formula; symmetry; method; formation energy per atom [eV/atom]
P2S3O2; C2/c, No. 15; r²SCAN+D3(BJ); -0.28